Calculated properties

formula; system; method; remark; result
bare α-Al₂O₃ (0001) substrate; C atom (bonded to 3 H and C) of intact adsorbed EtSH, surface concentration Γ = 0.73 nm⁻²; PBEsol ΔSCF on r²SCAN+rVV10 geometries; its lab check passed, but had no case like this; C 1s core-electron binding energy (CEBE) from the adsorbate-free substrate's vacuum level on a scale anchored to one measured line 290.53 eV
MoCl₅(ads) on a-HfO₂, OH site density 6.7 /nm²; associative (non-dissociative) adsorption at 0.84 nm⁻²; r²SCAN+rVV10; "one small patch, and a learned potential made the glass; a bond of the surface opens"; "net charge of the adsorbed species by Bader partitioning -0.57 e; shift in the local vacuum level above the surface upon adsorption 0.88 eV; absolute Hirshfeld spin moment of the adsorbate 1.03 Bohr magnetons"
freestanding (011)-oriented ZrO₂ thin film 8 cation layers thick, cut from the ferroelectric orthorhombic Pca2_1 phase; polar along c, 1 N_O (positive face) and 1 F_O (negative face) per 38 Å² surface cell; PBEsol on r²SCAN+rVV10 geometries; "not checked against measurements; rough, as the bare film leaves this phase"; energy change from the bare film (per pair of charges put on the faces, taking up HF and NH3 and giving off H2O, negative if favorable) 1.919 eV
a-SiCN:H (39 at.% H, Si₃₆N₂₂C₂₈H₅₄); one NH3 molecule, deepest energy well in a single cell, centered 2.51 Å from the closest atom of the undisturbed matrix, with a closest H–H contact of 2.26 Å; r²SCAN+rVV10; "not checked against measurements; the glass is a bond-switching model"; "energy of solution from the gas phase (negative if energetically favourable) -0.52 eV; ZPE correction to E_sol 0.06 eV"